DFT results

rhombohedral Y3C2 [R-3m] was studied in BEEF-vdW, where its calculated band gap Eg equals 0.00 eV.